First-principles data

## clean Mo(110) vs. a-Si3N4, σ(NH2) = 4.3 nm⁻², σ(NH) = 4.3 nm⁻², initial uptake of Mo(CO)6 after the inhibitor trimethylamine (100 Pa; a full layer wherever it stays), precursor at 10 Pa
transition-state theory on rev-vdW-DF2//r²SCAN+rVV10 (no better than guessing on published processes) results
remark: this method missed its lab check on sticking probabilities; first steps on ideal surfaces, not a film's selectivity; one patch of a glass that a learned potential made; the slab has a lower form; this approach missed its lab check on selectivity; uptake on Mo(110) is rough
lg of the substrate-to-substrate uptake rate ratio, Mo(110) divided by Si3N4, T = 150 °C: 8.0
lg of the substrate-to-substrate uptake rate ratio, Mo(110) divided by Si3N4, T = 250 °C: 6.2
lg of the substrate-to-substrate uptake rate ratio, Mo(110) divided by Si3N4, T = 350 °C: 5.0